Calculated properties

[r2SCAN meta-GGA] cubic AlTi4Mo16S32 (space group P-43m): incompressibility = 98 GPa
[r²SCAN+rVV10] Ti2V3P5 (space group R-3m): V/N = 14.7 Å³ per atom
[r2SCAN meta-GGA] hexagonal Fe3Ga2Ge(0001) surface (space group P6/mmm): specific surface energy = 1.57 J/m^2
[G0W0@r²SCAN] orthorhombic YbBeCl4 (space group Pnna), start: r²SCAN: minimum direct G0W0 band gap (r2SCAN starting point) = 3.20 eV, energy of the minimum direct gap above E_g in r²SCAN-based G₀W₀ = 0.03 eV